DFT results

Formula, System, Method, Hf-O bond length of the newly formed bond in the product [Å]
low-cristobalite SiO2(101) with 4.9 single silanol groups per square nanometre, "reaction O-HfCl3* + HCOOH → O-HfCl2(O2CH)* + HCl (co-reactant's ligand exchange; following O-H* + HfCl4 → O-HfCl3* + HCl; the grafted Hf is bonded to one O and one OH of the surface), A = 1.63 nm² per surface cell", r2SCAN+rVV10, 1.98